Simulation summary

Compound & Symmetry & System & Method & Remark & Result \\
\hline
neutral Ti atom interacting with a neutral Tc atom in vacuum & - & collision treated classically, repulsive wall only, lowest state found, as a function of relative translational energy & scalar-relativistic r²SCAN & not checked against measurements & σm at 100 eV 3.55 Å²; σm at 300 eV 2.34 Å²; σm at 1000 eV 1.33 Å²; σm at 3000 eV 0.675 Å² \\
WC & P-6m2 & Mo migration by the vacancy mechanism, on W's site, paired with a vacancy of W & r²SCAN & - & net atomic charge of Mo from Bader analysis, lowest-energy state 1.34 e; Mo magnetic moment in the lowest-energy configuration 0.0 μ_B; relaxation volume in the lowest-energy state -2.3 Å^3; closest Mo-C contact in the lowest-energy structure 2.20 angstrom \\